At the r2SCAN+rVV10 level, C₁₀H₂₀O₂ (P2₁) shows an electron effective mass m* of 2.20 m₀.
At the r2SCAN+U level, CoCeLi₂O₄ (I4̄2m) shows an electron effective mass m* of 12.00 m₀.
At the r2SCAN+rVV10 level, Zn₂IBr₃ (Pmm2) shows an electron effective mass m* of 0.30 m₀.
At the r2SCAN+rVV10 level, WKCsS₄ (P2₁/m) shows an electron effective mass m* of 2.00 m₀.
According to r2SCAN meta-GGA, NaAl(PO4)F (C2/c) has an electron effective mass m* of 0.49 m₀.
At the r2SCAN+U+rVV10 level, MoTlRbBr₆ (P3̄1c) shows an electron effective mass m* of 5.30 m₀.
At the r2SCAN+rVV10 level, C5H10N2O2 (P21/c) shows an electron effective mass m* of 2.70 m₀.
According to r2SCAN meta-GGA, MoGdO₄F (P2₁/c) has an electron effective mass m* of 4.20 m₀.